Calculations on holes in BaMgAsF [P4/nmm] with r²SCAN + SOC yield a Seebeck coefficient at 300 K (doping 1e+18 per cm³) of 550 μV/K, a Seebeck coefficient at 300 K (doping 1e+19 per cm³) of 354 μV/K, a Seebeck coefficient at 300 K (doping 1e+20 per cm³) of 177 μV/K and a Seebeck coefficient at 300 K (doping 1e+21 per cm³) of 56 μV/K.